formula & symmetry & system & method & result \\
\hline
(10$\bar{1}$0) Au$_2$Pd$_2$Mo surface & No. 164 & 4.8 Å film & hybrid DFT (HSE06) & calculated energy gap 0.00 eV \\
ordered Li$_2$CdSiSe$_{0.5}$S$_{2.5}$Te & No. 1 & - & DFT (PBEsol) & atomic volume 22.6 Å³/atom \\